First-principles data

Crystal; Space group; Case; Theory; QTAIM atomic charge q(Mn) [e]; Magnetic moment on the Mn atom [μB]; V_rel [Å³]; Minimum Mn-B distance [Å]; Minimum Mn-Ta distance [Å]
TaB₂ (tantalum diboride); P6/mmm; manganese incorporated on the tantalum sublattice (MnTa); DFT (r2SCAN); 1.05; 3.53; -1.3; 2.41; 3.09